DFT results

r2SCAN-D4 geometry with van der Waals radii predicts that [Mg(SiF6)(pyrazine)2]_n (ε = +1.25%) has a pore limiting diameter (PLD) of 3.65 Å. r²SCAN predicts that a (21-30)-oriented Ga3Mo2Zr3B surface (space group P63/mcm) has a surface energy per unit area of 2.09 J m⁻². HSE06, with the vacuum from r2SCAN+rVV10 predicts that a (001)-oriented TaAgLiNaS4 surface (space group I222) has an ionisation potential at the HSE06 level of 6.82 eV and an EA (HSE06, most stable surface) of 4.12 eV. r²SCAN predicts that lithium tellurate (space group C2/c) has an E_hull (compound itself excluded from the hull) of 8 meV per atom. GGA-PBE predicts that Nb2CN (space group R-3m) has a volumetric mass density of 7.90 g/cm³, an E_hull (compound itself excluded from the hull) of 56 meV per atom, an energy of cohesion of 7.58 eV per atom and a density of states at the Fermi level of 0.31 per eV per atom. r²SCAN predicts that La3O4I (space group P4/mmm) has a heat of formation of -3.46 eV per atom. r²SCAN predicts that Si: silicon with 1 Li and 1 H added, and 1 Si removed, in charge state −2, structure 64b2a2 has an E − E_start of -1.16 eV. VASP (HSE06 single points, Freysoldt) gives a single Ti dopant in HfO2 at a relative chemical potential Δμ(O) of −4 eV (remark: Fermi level 2 eV below the conduction edge) a defect formation energy of 0.427 eV. r2SCAN+rVV10 gives ScLiCs2Br6 (space group P63mc) a magnetic moment per atom of 0.00 μB per atom. r2SCAN+rVV10 gives PbB2TeO6 (space group R-3) an electron DOS mass of 2.14 m₀, a lightest principal electron mass of 0.74 m₀, a heaviest principal electron mass of 1.79 m₀, an energy separation to the next conduction band at the CBM of 0.82 eV, a DOS effective mass md* for holes of 0.85 m₀ and an effective hole mass mh* along the direction of smallest mass of 0.59 m₀. GGA-PBE gives TiN gate on 2.1 nm HfO2 over a 0.5 nm SiO2 interfacial layer (2 N incorporated in the O plane, 4 Hf in the contact plane, 2 of the second-plane sites vacant) a work per unit area to separate the interface into two free surfaces of 5.61 J m⁻². r²SCAN predicts that scandium oxyfluoride (space group Fdd2) has an incompressibility of 157 GPa.